formula  case  functional  remark  thermodynamically stable charge state for EF at the GaN valence band maximum [e]  stable charge state at the CBM of GaN [e]
near-interface Ga vacancy, Al2O3 on (0001) GaN  3.4 Å deep in GaN, interface 1, Ga-face (0001) GaN/Al2O3  r2SCAN meta-GGA  one site in one model; shallow levels aren't counted; the defect moves or rebonds away from this site; includes a wider rearrangement of the stack  3  -3
substitutional Ga on the Si site near the interface of Si3N4 on the polar faces of GaN  5.0 Å into the amorphous Si3N4 from interface 2, the N face, (000-1), of GaN against Si3N4, at a site bonded to 4 N  TASK  one site in one model; shallow levels aren't counted  1  -1
O on N's site with added H near the interface of Al2SiO5 on GaN(0001)  4.1 Å deep in GaN, interface 1, Ga-face (0001) GaN/Al2SiO5  HISS  one site in one model; shallow levels aren't counted; its depth differs with its charge  2  0.00
near-interface H_i at the GaN(0001)/HfO2 interface  HfO2 on N-face GaN(000-1), interface 2, 0.1 Å deep in the GaN, 1 N neighbours for q = +1, 3 Hf for q = -1  r2SCAN meta-GGA  one site in one model; shallow levels aren't counted; includes a wider rearrangement of the stack  1  -1